HfMnPd14 (P4/mmm, No. 123); SOGGA; density of states N(E) averaged over approximately E_F ± 0.4 eV 1.080 states/eV per atom; spin polarization near the Fermi level -0.54 %; largest local spin magnetic moment μ_spin 3.820 μB
Zn7S3Te4 (Imm2, No. 44); SCAN0; calculated widest gap in the density of states around E_F 2.403 eV; calculated energy gap between occupied and unoccupied states 2.403 eV